DFT results

- iridium (No. 225), Br<sub>i</sub> diffusion, at the highest saddle for diffusion in three dimensions, Br next to 6 Ir, host Ir displaced off the lattice sites: r2SCAN closest Br-Ir contact 2.17 Å, Br–vacancy distance (vacancy on the nearest ideal Ir site) 1.11 Å, jump length of Br 1.67 Å